Calculated properties

With r2SCAN+D3(BJ), we obtain for Bi$_{Te}$ (site 4 of 5) in In$_{2}$Sb$_{2}$SeTe$_{5}$ [Cm] (with 20% bismuth) an electronic density of states near the Fermi level (within about 0.4 eV) of 0.326 states/eV per atom. Calculations on In6C3Te2S [Cm] with MACE-MPA-0 (machine-learned potential) yield a mean atomic volume of 24.0 A^3/atom.